Simulation summary

compound; symmetry; case; method; remark; calculated E_gap (HOMO-LUMO) [eV]
trigonal ordered W₀.₅Mo₀.₅S₁.₅Se₀.₅; P3m1; neutral molybdenum vacancy (VMo), supercell size: 24 atoms; PBE+D3(BJ); doubtful: the moment doesn't fit the electron count, so bands are partly filled on this k-mesh; 0.000
monoclinic NbAs₂ (niobium diarsenide); C2/m; silicon incorporated on the arsenic sublattice (SiAs) (6-fold site), doped with 12.5% silicon; DFT (LDA); -; 0.000
SnPb2Si3Ge6; P31m; neutral Pb vacancy, 36-atom cell; DFT (LDA); -; 0.000
Sn3GeSi2; P3m1; -; DFT-PBE; -; 0.000
ε-gallium(II) selenide; -; neutral gallium-on-selenium antisite (GaSe) (site 1 of 2), supercell size: 32 atoms; PBE+D3; doubtful: the moment doesn't fit the electron count, so bands are partly filled on this k-mesh; 0.000
orthorhombic BNa₂O₃Rb; Pmmn; hydrogen incorporated on the oxygen sublattice (HO) (5-fold site), doped with 16.7% hydrogen; HSE06+D3(BJ); -; 0.000
triclinic ordered Sb₂S₁.₅Te₁.₅; P1; lead incorporated on the antimony sublattice (PbSb) (site 2 of 4), 1/12 substitution; DFT (r2SCAN); -; 0.000
antifluorite Mg2Ge; Fm-3m; In substituting for Ge, 1 in 8; HSEsol; -; 0.000
wurtzite Si₀.₅Ge₀.₅; -; arsenic incorporated on the germanium sublattice (AsGe), 1/18 substitution; DFT-PBE; -; 0.000
rhombohedral Ge₃Si₁₁; R3m; neutral silicon vacancy (VSi) (site 9 of 11), supercell size: 42 atoms; DFT-PBEsol; -; 0.000
hexagonal ordered W₀.₂₅Mo₀.₇₅S₁.₅Se₀.₅; P-6m2; neutral molybdenum vacancy (VMo) (site 1 of 2), supercell size: 36 atoms; PBE+D3(BJ); doubtful: the moment doesn't fit the electron count, so bands are partly filled on this k-mesh; 0.000
monoclinic ordered GeS₀.₂₅Se₀.₂₅Te₀.₅; Pm; bismuth incorporated on the selenium sublattice (BiSe), 1/4 substitution; DFT-PBEsol; -; 0.000